Simulation summary

The (110) surface of NbRhAu (I4mm) (11.9 Å film) was studied in r2SCAN, where its vacuum work function equals 4.86 eV.
Within r²SCAN-L, the Mg7Zn2Al2 (1 0 0) surface (No. 12) (10.6 Å thick film) is found to have a vacuum work function of 3.73 eV.
Within BEEF-vdW, the Mn2AuC (11-20) surface (No. 166) (8.6 Å thick film) is found to have a vacuum work function of 4.50 eV.
Within r²SCAN+SOC, the (110) surface of Pd3ZnIn2 (P4/mmm) (11.2 Å film) is found to have a vacuum work function of 4.60 eV.
the Rh2Sb (1 0 0) surface (No. 62) (11.4 Å thick film) was studied in N12, where its vacuum work function equals 4.10 eV.
The (110) surface of AgCu3 (P4/mmm) (5.7 Å film) was studied in HSE03, where its vacuum work function equals 4.34 eV.
The (100) surface of NbWMo2 (Immm) (9.5 Å film) was studied in r²SCAN+SOC, where its vacuum work function equals 4.01 eV.
Within HSE03, Pd_Ni^0 in a sheet of TaPdNiTe3 (36-atom simulation cell) is found to have a vacuum work function of 4.78 eV.
Within PBEsol, the (10-11) surface of Mn3Sb2 (R-3m) (9.0 Å film) (remark: doubtful: the cells may be in different spin or electronic states, so their differences needn't come from the stated change) is found to have a vacuum work function of 4.41 eV.
The (110) surface of BaSrAl2 (Cmcm) (13.1 Å film) was studied in r2SCAN, where its vacuum work function equals 2.70 eV.
Within PBEsol, the La3NTeSe (1 1 0) surface (No. 11) (3.8 Å thick film) is found to have a vacuum work function of 2.87 eV.
Within r2SCAN, the (10-10) surface of MgSc2B6 (P6/mmm) (9.3 Å film) is found to have a vacuum work function of 3.84 eV.
A thin film exposing the (100) face of Pt2Ag5 (roughly 9 Å in thickness, a {310} face of the cubic parent, outermost silver substituted with gold) was studied in LDA, where its vacuum work function equals 5.56 eV.
Within r2SCAN, the Mo2Zn (10-10) surface (No. 164) (19.1 Å thick film) is found to have a vacuum work function of 3.91 eV.
Within r²SCAN+SOC, the Hf4NbC5 (1 0 0) surface (No. 87) (7.2 Å thick film) is found to have a vacuum work function of 3.23 eV.
Within TM, the (10-10) surface of Mg3Ir2PtIn3 (P-62m) (13.2 Å film) is found to have a vacuum work function of 4.11 eV.